Simulation summary

When monoclinic GaIn8O28Si7 (space group No. 8) is calculated with B3LYP, the volume is 12.5 Å³ per atom.

We ran DFT-r2SCAN on the rhombohedral Mo5Ta2 (11-26) surface (space group No. 166) and found that its work function is 3.79 eV.

We ran DFT-r2SCAN on the hexagonal Ga3Nb2Zr3 (0001) surface (space group No. 193) and found that its surface energy is 2.12 J/m².

When the tetragonal GeVZr (0 0 1) surface (space group No. 139) is calculated with DFT-r2SCAN, the work function is 2.95 eV.

We ran DFT-r2SCAN on Rh4Ga13 (space group C2/m) and found that its volume is 15.8 Å³ per atom.

When the (110) surface of Ti3Ni20B6 (space group Fm-3m) (no spin) is calculated with DFT-r2SCAN, the surface energy is 2.71 J/m².

We ran DFT-r2SCAN on orthorhombic AuNb2Ta (space group No. 40) and found that its bulk modulus is 200 GPa.

When a vanadium-for-Cd substitution in tetragonal CdGeIn2N4 (space group No. 121) is calculated with the study of a defect in HSE06 (with r2SCAN's lattice and size correction), the defect's deepest level by HSE06, from the nearer band edge is 0.29 eV.

When the (10-1) surface of Zr2S3 (space group C2/m) is calculated with the study of adsorption in HSE06+D4 (starting from r2SCAN's structures), the adsorption energy of H by HSE06+D4 is 0.40 eV.

We ran DFT-r2SCAN on MgZrO3 (space group R-3) and found that its hole self-trapping energy is 0.75 eV, its depth of the self-trapped hole's level is 2.03 eV and its depth of the level of a hole self-trapped on O is 2.03 eV.

When the (130) surface of Zr2Ni7 (space group C2/m) (no spin) is calculated with DFT-r2SCAN, the surface energy is 2.36 J/m².

We ran DFT-r2SCAN on tetragonal B2Ca2FeIr5 (space group No. 127) and found that its net magnetic moment is 0.38 μB per atom.